Sn₂AuPdLa (010) surface (P2₁/m), 4.6 Å slab | HSE06 | electronic DOS in a window of about ±0.2 eV centered on the Fermi energy 0.608 states/eV per atom
ordered Ge₀.₁₂₅Si₀.₈₇₅ (I4̄2m), Sb_Si defect (site 2 of 3), substitution level 1/28 | GFN1-xTB (tight binding) | calculated width of the largest electronic gap close to E_F 0.267 eV | calculated energy separation between the highest filled and lowest empty states 0.000 eV
Nb4V2Mo3 (P-3m1), (10-10) surface, 15.5 Å film | HSE06 (remark: doubtful: it includes the strain energy of another functional's geometry) | surface energy γ 2.90 J/m2
terbium oxide chloride (P4/nmm) | PBEsol | lattice parameter along the a axis 3.876 Å | unit cell dimension c 6.607 Å | density ρ 7.038 g cm⁻³ | nearest-neighbor distance averaged over all atoms 2.503 Å | shortest interatomic distance d_min 2.244 Å [experimental value: a = 3.927 Å (PbFCl type)]
ordered Cd₀.₇₅Zn₀.₂₅O (Cmmm), Zn_Cd⁰ defect (site 1 of 2), 32-atom supercell, referenced to the pure elements | PBEsol | formation energy E_f -0.41 eV
Zr₂HfS₃Se₃ (Cm), 2D form, 1L | r2SCAN+D3(BJ) (remark: doubtful) | m_e* 0.46 m_e
Ca₂Ge₃O₈ (110) surface (C2/m), 15.4 Å slab | HSE06 | calculated VBM–CBM gap 4.87 eV
Co₂CrGe Heusler alloy (110) surface, 8.0 Å slab | HSE06 | magnetic moment per atom 1.25 μ_B/atom
BaSrBiF2 (I4mm), neutral Ba vacancy, 25-atom cell, from the pure elements | BEEF-vdW (remark: doubtful: it includes the strain energy of another functional's geometry) | formation energy E_f 3.52 eV
Ga₄NiRu₂La (101̄0) surface (R3̄m), 3.6 Å slab | PBEsol | electron work function 3.84 eV
Sn₃Ba₂O₈ (110) surface (C2/m), 11.4 Å slab | optPBE-vdW | ionization potential 5.13 eV
Al₂InP₂As (P6₃mc) | PBEsol+D3 | m_e* 0.30 m_e